Computed values

DFT-PBEsol gives the (110) face of LiAgF2 [I-42d] (9.2 Å thick) an electron affinity χ of 4.5 eV.
r2SCAN+rVV10 gives an ultrathin sheet of Ga6Te3SeS2 (remark: doubtful) an electron affinity χ of 3.7 eV.
DFT-PBEsol gives the (010) surface of HfSnO4 [Cmmm] (13.8 Å film) an electron affinity χ of 5.7 eV.
rSCAN gives the (100) surface of GaAl2PAs2 [I-4m2] (8.0 Å film) an electron affinity χ of 4.2 eV.
HSE06@PBE predicts that the (100) face of ordered Mg0.25Zn0.75S [Pmn2_1] (9.6 Å thick) has an electron affinity χ of 3.0 eV.
PBE+D3 gives an ultrathin sheet of Sb2TeSe2 an electron affinity χ of 4.3 eV.
Experiment gives V2O5 (Pmmn) an electron affinity of 6.46 eV. DFT-PBE predicts that the (010) surface of alpha-V2O5 [Pmmn] (17.5 Å film) has an electron affinity χ of 5.6 eV.
DFT-PBE gives the (110) face of vacancy-ordered double perovskite Cs2PbCl6 (3.8 Å thick) an electron affinity χ of 5.4 eV.